Simulation summary

- Mg₆S₂Se₃Te (space group P3m1, #156), neutral point defect Vac_Mg (next to 3 Se and 1 Te), 48-atom cell, chemical potentials of the pure elements: LAK (remark: doubtful: it includes the strain energy of another functional's geometry) ΔEf 4.79 eV
- Ti₄PdPt₃Ge₄ (space group P4̄3m, #215), neutral point defect Pd_Ge, 24-atom cell, chemical potentials of the pure elements: revTPSS (remark: doubtful: it includes the strain energy of another functional's geometry) ΔEf 2.66 eV
- MgScGaO4 (space group R3m): revTPSS CBM effective mass 0.40 mₑ
- Cd₂HgSTe₂ (space group Imm2, #44): DFT-LDA (remark: without LO-TO splitting) top zone-centre optical mode 245 cm^-1